Simulation summary

| Formula | Symmetry | System | Theory | Remark | Enthalpy of formation [eV atom⁻¹] |
|---|---|---|---|---|---|
| SrCaAg2P2 | P-3m1 | - | r²SCAN | - | -0.9 |
| Pt4CuAuIn2 | P4/nmm | 2 + 2 superlattice | LDA | doubtful: it includes the strain energy of another functional's geometry | -0.3 |